Simulation summary

Task: estimate the rev-vdW-DF2 result for N(CH3)2* + HCOOH* → HN(CH3)2* + HCOO* on Mo(111).
Answer: O-H distance in the transition state (breaking bond) 1.08 Å, N-H distance in the transition state (forming bond) 1.60 Å, magnitude of the transition state's imaginary frequency (rigid slab) 278 cm-1, net Bader charge on the adsorbate in the transition state -1.35 e and zero-point correction to the forward barrier -0.03 eV

Q: What does rev-vdW-DF2 give for COH(a) → CO(a) + H(a) on the Co(0001) facet?
A: The O-H distance in the transition state (breaking bond) is 1.31 Å, the magnitude of the transition state's imaginary frequency (rigid slab) is 1530 cm-1, the net Bader charge on the adsorbate in the transition state is -0.50 e and the zero-point correction to the forward barrier is -0.18 eV.

Q: What does rev-vdW-DF2 give for CFCOH(a) → CFCO(a) + H(a) on the Rh(211) facet?
A: The O-H distance in the transition state (breaking bond) is 1.45 Å, the magnitude of the transition state's imaginary frequency (rigid slab) is 1008 cm-1, the net Bader charge on the adsorbate in the transition state is -0.44 e and the zero-point correction to the forward barrier is -0.22 eV.

Task: estimate the rev-vdW-DF2 result for the reaction acac* + HCOOH* → Hacac* + HCOO* on Ir(211) (Hacac: acetylacetone (enol), acac: acetylacetonate) (remark: the saddle is mainly another motion than the bond's breaking).
Answer: O-H distance in the transition state (breaking bond) 1.62 Å, O-H distance in the transition state (forming bond) 1.01 Å, magnitude of the transition state's imaginary frequency (rigid slab) 59 cm-1, net Bader charge on the adsorbate in the transition state -0.68 e and zero-point correction to the forward barrier 0.01 eV

Task: estimate the rev-vdW-DF2 result for the reaction COOH* → CO2* + H* on Ni(111).
Answer: O-H distance in the transition state (breaking bond) 1.42 Å, magnitude of the transition state's imaginary frequency (rigid slab) 1402 cm-1, net Bader charge on the adsorbate in the transition state -0.49 e and zero-point correction to the forward barrier -0.23 eV

Q: What does rev-vdW-DF2 give for the Langmuir–Hinshelwood step acac(a) + HCOOH(a) → Hacac(a) + HCOO(a) over Ru(10-15) (Hacac: acetylacetone (enol), acac: acetylacetonate) (remark: the barrier may be too low, as DFT didn't follow the whole path)?
A: The O-H distance in the transition state (breaking bond) is 1.27 Å, the O-H distance in the transition state (forming bond) is 1.18 Å, the magnitude of the transition state's imaginary frequency (rigid slab) is 700 cm-1, the net Bader charge on the adsorbate in the transition state is -1.22 e and the zero-point correction to the forward barrier is -0.11 eV.

Task: estimate the rev-vdW-DF2 result for the CoSi2(111) surface reaction H2O* → OH* + H* (Si-terminated slab, 16.1 at./nm² of preadsorbed Si) (in-plane cell area 1.12 nm²).
Answer: O-H distance in the transition state (breaking bond) 1.27 Å, magnitude of the transition state's imaginary frequency (rigid slab) 1224 cm-1, net Bader charge on the adsorbate in the transition state -0.41 e and zero-point correction to the forward barrier -0.11 eV

Q: What does rev-vdW-DF2 give for the reaction hfac* + HCOOH* → Hhfac* + HCOO* on Cu(111) (Hhfac: hexafluoroacetylacetone (enol), hfac: hexafluoroacetylacetonate)?
A: The O-H distance in the transition state (breaking bond) is 1.24 Å, the O-H distance in the transition state (forming bond) is 1.18 Å, the magnitude of the transition state's imaginary frequency (rigid slab) is 352 cm-1, the net Bader charge on the adsorbate in the transition state is -1.50 e and the zero-point correction to the forward barrier is -0.14 eV.

Q: What does rev-vdW-DF2 give for the reaction CHOH* → HCO* + H* on Si-terminated C49-TiSi2(021) (axes a < c < b)?
A: The O-H distance in the transition state (breaking bond) is 1.28 Å, the magnitude of the transition state's imaginary frequency (rigid slab) is 1261 cm-1, the net Bader charge on the adsorbate in the transition state is -1.33 e and the zero-point correction to the forward barrier is -0.20 eV.

Task: estimate the rev-vdW-DF2 result for the reaction H2O* → OH* + H* on Si-terminated tetragonal MoSi2(112) precovered with 12.1 O per nm² (1.24 nm² cell) (remark: the layer has a lower arrangement that the search missed; the surface itself rearranges; may include a further rebuilding of the surface).
Answer: O-H distance in the transition state (breaking bond) 1.41 Å, magnitude of the transition state's imaginary frequency (rigid slab) 1110 cm-1, net Bader charge on the adsorbate in the transition state -0.60 e and zero-point correction to the forward barrier -0.16 eV

Q: What does rev-vdW-DF2 give for the reaction Mo(OH)* → MoO* + H* on Si-terminated Mo5Si3(110) (remark: the barrier may be too low, as DFT didn't follow the whole path)?
A: The O-H distance in the transition state (breaking bond) is 1.36 Å, the magnitude of the transition state's imaginary frequency (rigid slab) is 1445 cm-1, the net Bader charge on the adsorbate in the transition state is 0.06 e and the zero-point correction to the forward barrier is -0.13 eV.

Q: What does rev-vdW-DF2 give for the reaction CHOH* → HCO* + H* on Sc/Si-terminated ScSi(010) (axes c < a < b) (remark: the program warned about an electronic state)?
A: The O-H distance in the transition state (breaking bond) is 1.22 Å, the magnitude of the transition state's imaginary frequency (rigid slab) is 1063 cm-1, the net Bader charge on the adsorbate in the transition state is -1.20 e and the zero-point correction to the forward barrier is -0.22 eV.

Q: What does rev-vdW-DF2 give for the transfer of one hydrogen atom from adsorbed MoO(NH3)(OH) to the Mo/N-terminated β-Mo2N(001) surface to leave adsorbed MoO2(NH3)?
A: The O-H distance in the transition state (breaking bond) is 1.34 Å, the magnitude of the transition state's imaginary frequency (rigid slab) is 1438 cm-1, the net Bader charge on the adsorbate in the transition state is -0.76 e and the zero-point correction to the forward barrier is -0.16 eV.

Task: estimate the rev-vdW-DF2 result for H2O* + I* → HI* + OH* on Si-terminated tetragonal WSi2(112).
Answer: O-H distance in the transition state (breaking bond) 1.47 Å, H-I distance in the transition state (forming bond) 1.78 Å, magnitude of the transition state's imaginary frequency (rigid slab) 246 cm-1, net Bader charge on the adsorbate in the transition state -0.70 e and zero-point correction to the forward barrier -0.17 eV

Task: estimate the rev-vdW-DF2 result for the reaction RuO(OH)* → RuO2* + H* on Al-terminated RuAl(100).
Answer: O-H distance in the transition state (breaking bond) 1.35 Å, magnitude of the transition state's imaginary frequency (rigid slab) 1429 cm-1, net Bader charge on the adsorbate in the transition state -2.51 e and zero-point correction to the forward barrier -0.17 eV

Task: estimate the rev-vdW-DF2 result for the reaction H2O* → OH* + H* on Al/Ni-terminated NiAl(110) precovered with 10.7 O per nm² (0.94 nm² cell) (remark: the barrier may be too high, as the path starts above the reactants' lowest state; the surface itself rearranges).
Answer: O-H distance in the transition state (breaking bond) 1.31 Å, magnitude of the transition state's imaginary frequency (rigid slab) 1135 cm-1, net Bader charge on the adsorbate in the transition state -0.51 e and zero-point correction to the forward barrier -0.21 eV